DFT results

Calculations on the edge-character basal-slip ⟨a⟩ dislocation in hexagonal Ti [P63/mmc] (1/3⟨11-20⟩(0001) slip system, line direction ξ = ⟨1-100⟩, dipole supercell with cores 25 Å apart) with GGA-PBEsol (remark: not checked against measurements) yield a lowest change in an atom's Voronoi volume from the bulk (at the core) of -5.6 %, a highest change in an atom's Voronoi volume from the bulk (at the core) of 11.1 % and a width holding 25% to 75% of the edge component's slip of 7.3 Å.
With r²SCAN, we obtain for the Lomer edge dislocation in GaSb [F-43m] (Burgers vector 1/2⟨110⟩, line along ⟨110⟩, glide plane (001), core structure: 5/7 ring, dipole array with cores 22 Å apart) (remark: not checked against measurements; the crystal between the cell's cores is strongly sheared) a lowest change in an atom's Voronoi volume from the bulk (at the Ga core) of -10.8 % and a highest change in an atom's Voronoi volume from the bulk (at the Ga core) of 21.2 %.
Calculations on the undissociated 60° dislocation in cubic ZnTe [F-43m] (Burgers vector 1/2⟨110⟩, line along ⟨110⟩, glide plane (111), core structure: glide set, with a 5/7 ring and a single period, dipole array with cores 21 Å apart) with r²SCAN (remark: not checked against measurements) yield a lowest change in an atom's Voronoi volume from the bulk (at the Zn core) of -6.2 % and a highest change in an atom's Voronoi volume from the bulk (at the Zn core) of 14.1 %.
With r²SCAN, we obtain for the Frank–Shockley partial in InN [P63mc] (Burgers vector 1/6⟨2-203⟩, line along ⟨11-20⟩, fault plane (0001), lowest core structure found, dipole array with cores 15 Å apart) (remark: not checked against measurements) a lowest change in an atom's Voronoi volume from the bulk (at the N core) of -16.2 % and a highest change in an atom's Voronoi volume from the bulk (at the N core) of 9.5 %.
With RPBE, we obtain for the 1/2⟨110⟩ edge dislocation in Ni [Fm-3m] (Burgers vector 1/2⟨110⟩, line along ⟨112⟩, glide plane (111), dipole array with cores 22 Å apart) (remark: not checked against measurements) a lowest change in an atom's Voronoi volume from the bulk (at the core) of -3.0 %, a highest change in an atom's Voronoi volume from the bulk (at the core) of 6.7 % and a width holding 25% to 75% of the edge component's slip of 9.8 Å.
With r²SCAN, we obtain for the negative Frank partial dislocation in cubic BN [F-43m] (1/3⟨111⟩ partial dislocation, line along ⟨110⟩, fault in the (111) plane, core configuration of lowest energy found, periodic dipoles with 12 Å between cores) (remark: not checked against measurements) a lowest change in an atom's Voronoi volume from the bulk (at the N core) of -9.1 % and a highest change in an atom's Voronoi volume from the bulk (at the N core) of 25.2 %.
With r²SCAN, we obtain for the positive Frank partial dislocation in cubic AlAs [F-43m] (1/3⟨111⟩ partial dislocation, line along ⟨110⟩, fault in the (111) plane, core configuration of lowest energy found, periodic dipoles with 19 Å between cores) (remark: not checked against measurements) a lowest change in an atom's Voronoi volume from the bulk (at the Al core) of -10.0 % and a highest change in an atom's Voronoi volume from the bulk (at the Al core) of 11.2 %.
With GGA-PBEsol, we obtain for the 1/2⟨110⟩ 60° dislocation in Pd [Fm-3m] (Burgers vector 1/2⟨110⟩, line along ⟨110⟩, glide plane (111), dipole array with cores 24 Å apart) (remark: not checked against measurements) a lowest change in an atom's Voronoi volume from the bulk (at the core) of -2.4 %, a highest change in an atom's Voronoi volume from the bulk (at the core) of 6.2 % and a width holding 25% to 75% of the edge component's slip of 9.8 Å.
With r²SCAN, we obtain for the 90° Shockley partial in CdTe [F-43m] (Burgers vector 1/6⟨112⟩, line along ⟨110⟩, glide plane (111), core structure: glide set, unreconstructed, dipole array with cores 22 Å apart) (remark: not checked against measurements) a lowest change in an atom's Voronoi volume from the bulk (at the Cd core) of -4.7 % and a highest change in an atom's Voronoi volume from the bulk (at the Cd core) of 14.3 %.
With GGA-PBEsol, we obtain for the edge-character basal-slip ⟨a⟩ dislocation in hexagonal Hf [P63/mmc] (1/3⟨11-20⟩(0001) slip system, line direction ξ = ⟨1-100⟩, dipole supercell with cores 27 Å apart) (remark: not checked against measurements) a lowest change in an atom's Voronoi volume from the bulk (at the core) of -5.6 %, a highest change in an atom's Voronoi volume from the bulk (at the core) of 11.6 % and a width holding 25% to 75% of the edge component's slip of 8.1 Å.
With r²SCAN, we obtain for the threading edge (a-type) dislocation in AlN [P63mc] (Burgers vector 1/3⟨11-20⟩, line along [0001], glide plane (1-100), core structure: 5/7 ring, dipole array with cores 18 Å apart) (remark: not checked against measurements) a lowest change in an atom's Voronoi volume from the bulk (at the core) of -8.5 % and a highest change in an atom's Voronoi volume from the bulk (at the core) of 19.1 %.
Calculations on the negative Frank partial dislocation in cubic BP [F-43m] (Burgers vector 1/3⟨111⟩, line along ⟨110⟩, fault plane (111), core structure: 5/7 ring, with every atom fourfold, dipole array with cores 13 Å apart) with r²SCAN (remark: not checked against measurements) yield a lowest change in an atom's Voronoi volume from the bulk (at the B core) of -12.3 % and a highest change in an atom's Voronoi volume from the bulk (at the B core) of 11.6 %.